{"formula": "Mg2LaAg", "sg": "F-43m", "case": "neutral Ag vacancy, 64-atom cell", "xc": "DFT-r2SCAN", "average nearest-neighbor outward relaxation at the defect site [Å]": -0.027, "max. displacement of host atoms [Å]": 0.200}
{"formula": "La2NiCdSb4 (lanthanum nickel cadmium antimonide)", "sg": "No. 115", "case": "neutral Ni-on-Cd antisite, 32 atoms per supercell", "xc": "DFT-r2SCAN", "average nearest-neighbor outward relaxation at the defect site [Å]": -0.113, "max. displacement of host atoms [Å]": 0.284}
{"formula": "Ru8GeSi7", "sg": "P4/mmm", "case": "neutral Si vacancy (site 5 of 5), 32-atom cell", "xc": "DFT-r2SCAN", "average nearest-neighbor outward relaxation at the defect site [Å]": 0.027, "max. displacement of host atoms [Å]": 0.101}
{"formula": "La-Ag-Sn compound La5Ag2Sn", "sg": "No. 140", "case": "neutral La vacancy (14-fold site), 32 atoms per supercell", "xc": "DFT-r2SCAN", "average nearest-neighbor outward relaxation at the defect site [Å]": -0.060, "max. displacement of host atoms [Å]": 0.210}
{"formula": "Mg-La-Rh compound Mg3LaRh8", "sg": "No. 8", "case": "neutral Rh vacancy (site 2 of 4), 36 atoms per supercell", "xc": "DFT-r2SCAN", "remark": "doubtful: the result may have an error that comes from the set-up or the analysis", "average nearest-neighbor outward relaxation at the defect site [Å]": -0.080}
{"formula": "Ta2Nb4CN5", "sg": "No. 187", "case": "neutral Nb-on-Ta antisite, 48 atoms per supercell", "xc": "DFT-r2SCAN", "average nearest-neighbor outward relaxation at the defect site [Å]": 0.010, "max. displacement of host atoms [Å]": 0.013}
{"formula": "PtGaSi (platinum gallium silicide)", "sg": "No. 129", "case": "neutral Pt-on-Si antisite, 24 atoms per supercell", "xc": "DFT-r2SCAN", "average nearest-neighbor outward relaxation at the defect site [Å]": 0.138, "max. displacement of host atoms [Å]": 0.145}
{"formula": "ZnTe2V2O10", "sg": "No. 2", "case": "neutral Te vacancy, 30 atoms per supercell", "xc": "DFT-r2SCAN", "average nearest-neighbor outward relaxation at the defect site [Å]": 0.364, "max. displacement of host atoms [Å]": 1.203}